Computed values

When CoTe2 in P63mc is calculated with r²SCAN+rVV10, the small-sphere absorption in water over the 400–700 nm range is 17 μm²/μm³ and the small-sphere absorption in water over the 700–1350 nm range is 6.3 μm²/μm³.
We ran DFT-r2SCAN on the Ta-Nb-V-W compound TaNbVW in F-43m, No. 216 and found that its formation energy from the elements is 0.0 eV per atom.
When As$_{4}$Cd$_{2}$PbSi in I-4, No. 82 is calculated with r²SCAN+rVV10, the CBM effective mass is 0.02 m₀.
When the scandium nickel ruthenium boride ScNiRu$_{2}$B in P4/mmm, No. 123 is calculated with DFT-r2SCAN, the Re ε$_{r}$ at 633 nm wavelength is 3.1 and the imaginary dielectric function ε$_{2}$(633 nm) is 24.
When C12H9ClFNO3 in P-1 is calculated with r²SCAN with spin–orbit coupling, the bandgap (r2SCAN, SOC included) is 2.79 eV.
We ran DFT-r2SCAN on the Co-Pd compound Co$_{2}$Pd$_{3}$ in R-3m, No. 166 and found that its plasma frequency is 6.16 eV, its rms band velocity at the Fermi level is 4.42 ×10⁵ m/s, its λ × ρ$_{0}$ is 7.35 ×10⁻¹⁶ Ω m², its lowest Drude plasma frequency is 5.07 eV, its ω$_{p}$,max is 6.64 eV and its figure of merit ρλ along the optimal transport axis is 6.00 ×10⁻¹⁶ Ω m².
We ran DFT-r2SCAN on the iridium tungsten oxide IrWO$_{6}$ in P2$_{1}$/c, No. 14 and found that its modulus of the Ir atomic spin moment with SO coupling is 0.55 μ_B.
We ran DFT-HSE06 on IrLa$_{3}$NSe in P2$_{1}$/m, No. 11 and found that its calculated SOC-corrected band gap is 0.00 eV.
When the potassium indium sulfide K$_{6}$InS$_{4}$ in P6$_{3}$mc, No. 186 is calculated with r²SCAN+rVV10, the principal EFG component V$_{zz}$ at the In site is 1.54 ×10²¹ V/m², the electric field gradient asymmetry η at the indium nucleus is 0.00, the In quadrupolar coupling magnitude is 28.8 MHz and the highest In NQR frequency is 4.79 MHz.
We ran DFT-r2SCAN on the Pd-Zn-Al compound Pd$_{2}$ZnAl$_{2}$ in P-3m1, No. 164 and found that its G is 52.9 GPa, its E is 140 GPa, its Poisson's ratio is 0.33, its mass per unit volume is 6.95 g cm⁻³, its B is 135 GPa and its elastic anisotropy index Aᵁ is 0.47.
We ran DFT-r2SCAN on ordered Zr$_{0.5}$Ti$_{0.5}$N in P4/mmm, No. 123 and found that its CIE L* is 89, its CIELAB a* (+ red, − green) is -5, its CIELAB yellow-blue coordinate b* is 48 and its CIELAB chroma C* is 48.
When the potassium palladium protactinium telluride KPdPaTe$_{3}$ in Cmcm, No. 63 is calculated with r²SCAN+rVV10, the m$_{e}$* along a is 5.9 m₀.